Formula & Case & Method & Remark & Result \\
\hline
Al2O3/SiO2/Si(001) & Si atom (bonded to 4 Si at 2.35 to 2.37 Å; 7.2 Å into the Si from the Si/SiO2 interface at the channel's lower face) in a stack & PBEsol ΔSCF on HSE06 geometries & atoms' shifts narrowly missed their lab check; one small model of the interface; the frozen core made Si's shifts 12% too large in test molecules & core-level Si 2p binding-energy shift (relative to the mean line inside the Si) 0.00 eV; initial-state part of the Si 2p shift (relative to the mean line inside the Si) 0.00 eV; final-state (screening) part of the Si 2p shift (relative to the mean line inside the Si) 0.00 eV \\
SiO2 on Si(110) (model 2) & Si atom (bonded to 1 O at 1.64 Å and 3 Si at 2.31 to 2.33 Å; 2.0 Å into the Si from the interface) in a stack & PBEsol ΔSCF on HSE06 geometries & atoms' shifts narrowly missed their lab check; one small model of the interface; the frozen core made Si's shifts 12% too large in test molecules & core-level Si 2p binding-energy shift (relative to the mean line inside the Si) 0.58 eV; initial-state part of the Si 2p shift (relative to the mean line inside the Si) 0.20 eV; final-state (screening) part of the Si 2p shift (relative to the mean line inside the Si) 0.38 eV \\
Si & point defect Al_Si, charge -1, atom: Si with 3 Si at 2.34 Å and 1 Al at 2.41 Å, 2.4 Å from the defect & HSE06 ΔSCF on r2SCAN geometries & such values missed their lab check; one k-point can split like atoms by about 0.3 eV; the frozen core may make Si's shifts 10 to 20% too large & core-level Si 2p binding-energy shift (relative to the perfect crystal) -0.86 eV \\
nitrided SiO2 on Si0.75Ge0.25(110) strained to Si & Si atom (bonded to 3 Si at 2.35 to 2.36 Å and 1 Ge at 2.38 Å; 8.7 Å into the Si0.75Ge0.25 from the interface) in a stack & r2SCAN ΔSCF on HSE06 geometries & atoms' shifts narrowly missed their lab check; one small model of the interface; the frozen core made Si's shifts 12% too large in test molecules & core-level Si 2p binding-energy shift (relative to the mean line inside the Si0.75Ge0.25) 0.03 eV \\